Calculated properties

With r2SCAN+rVV10, we obtain for a random mixed crystal of GeₓCr₁₋ₓTe (x = 0.733) [R3m] a mean magnitude of ms(Cr) inside atomic spheres of 3.78 μB and a mean magnitude of ms(Te) inside atomic spheres of 0.07 μB.
With r2SCAN+U, we obtain for a random mixed crystal of LaVₓTi₁₋ₓO₃ (x = 0.875) [Pnma] a mean magnitude of ms(V) inside atomic spheres of 1.58 μB.
With r²SCAN, we obtain for a random mixed crystal of Zr₂Si₀.₅Co₀.₅ [I4/mcm] a mean magnitude of ms(Co) inside atomic spheres of 1.00 μB.
Calculations on a random alloy of Sc1.5Gd0.5O3 [Ia-3] with r²SCAN yield a mean magnitude of ms(Gd) inside atomic spheres of 6.82 μB.
Calculations on a random mixed crystal of Cu₂Hg₀.₅Fe₀.₅GeS₄ [I4̄2m] with r²SCAN yield a mean magnitude of ms(Fe) inside atomic spheres of 3.23 μB.
With r2SCAN+U+rVV10, we obtain for a random mixed crystal of VMoₓP₁₋ₓO₅ (x = 0.75) [P4/n] a mean magnitude of ms(V) inside atomic spheres of 0.50 μB.
Calculations on a random mixed crystal of AlₓRu₁₋ₓAs (x = 0.733) [F4̄3m] with r²SCAN yield a mean magnitude of ms(Ru) inside atomic spheres of 0.07 μB.
Calculations on a random mixed crystal of CoₓSc₁₋ₓPt₃ (x = 0.25) [Pm3̄m] with r²SCAN yield a mean magnitude of ms(Co) inside atomic spheres of 2.42 μB and a mean magnitude of ms(Pt) inside atomic spheres of 0.10 μB.
Calculations on a random mixed crystal of Ta₂V₀.₅Fe₀.₅O₆ [P4₂/mnm] with r2SCAN+U yield a mean magnitude of ms(Fe) inside atomic spheres of 3.48 μB and a mean magnitude of ms(V) inside atomic spheres of 2.15 μB.
With r2SCAN+U, we obtain for a random alloy of Sr3V1.75Ti0.25O7 [I4/mmm] a mean magnitude of ms(V) inside atomic spheres of 0.73 μB.
Calculations on a random alloy of Ga0.933Mo0.067As [F-43m] with r²SCAN yield a mean magnitude of ms(Mo) inside atomic spheres of 1.22 μB.
Calculations on a random mixed crystal of LaTiₓGa₁₋ₓO₃ (x = 0.125) [Pnma] with r2SCAN+U yield a mean magnitude of ms(Ti) inside atomic spheres of 0.66 μB.
Calculations on a random mixed crystal of V₁₋ₓCrₓ (x = 0.5) [Im3̄m] with r²SCAN yield a mean magnitude of ms(V) inside atomic spheres of 0.69 μB and a mean magnitude of ms(Cr) inside atomic spheres of 1.85 μB.
Calculations on a random mixed crystal of LaₓY₁₋ₓVO₃ (x = 0.625) [P2₁/c] with r2SCAN+U yield a mean magnitude of ms(V) inside atomic spheres of 1.49 μB.
With r²SCAN, we obtain for a random alloy of Lu0.5Gd1.5O3 [Ia-3] a mean magnitude of ms(Gd) inside atomic spheres of 6.85 μB.
Calculations on a random alloy of La0.25Gd1.75O3 [P-3m1] with r²SCAN yield a mean magnitude of ms(Gd) inside atomic spheres of 6.84 μB.